DFT results

compound & space group & system & method & remark & overall reaction energy per atom removed [eV] \\
\hline
NiF2(110) facet & - & reaction Ni* + 2 F* + H2(g) → Ni vacancy + NiHF(g) + HF(g) at a top Ni atom (originally bonded to 5 F), surface unit cell of 1.20 nm² & rev-vdW-DF2//r2SCAN+rVV10 & r2SCAN+rVV10 missed its lab check on which materials etch; a structure isn't fully relaxed; its electronic state is in doubt & 5.19 \\
(0001) surface of fluorinated α-Al2O3, 15.3 F atoms/nm² & - & reaction Al* + 3 F* + N2H4(g) → Al vacancy + AlF3(N2H4)(g) at a top Al atom (originally bonded to 3 O and 3 F), surface unit cell of 1.37 nm² & r2SCAN+rVV10 & not checked against measurements & 2.93 \\
bulk SnF4 crystal & I4/mmm & etch reaction SnF4(s) + 3 HBr(g) → SnFBr3(g) + 3 HF(g) & r2SCAN+rVV10 & - & 0.45 \\
bulk PbF2 crystal & Fm-3m & etch reaction PbF2(s) + 2 HI(g) → PbI2(g) + 2 HF(g) & ωB97M-V//r2SCAN+rVV10 & only r2SCAN+rVV10 has a lab check's verdict & 1.17 \\